Q: What does HSE06 on r2SCAN geometries give for an O atom (neighbours Ga at 1.82 Å (which has 4 O), Ga at 1.85 Å (3 O), Zn at 2.03 Å (5 O); 3.08 Å from the defect) at an O vacancy (charge +1; the missing O was bonded to 1 In, 1 Ga and 1 Zn; nearest metals Ga at 1.9 Å, In at 2.1 Å, Zn at 2.2 Å, Ga at 3.6 Å and Ga at 3.7 Å) in amorphous InGaZnO₄ quenched at 3 K/ps (remark: not checked against measurements; a learned potential made the glass; this form is never the stable one in HSE06)?
A: The ¹⁷O isotropic hyperfine coupling constant is -48.5 MHz, the ¹⁷O hyperfine principal value (smallest in magnitude) is -38.4 MHz, the oxygen-17 principal hyperfine parameter A of intermediate magnitude is -39.2 MHz and the ¹⁷O hyperfine coupling Azz (largest-magnitude principal value) is -67.8 MHz.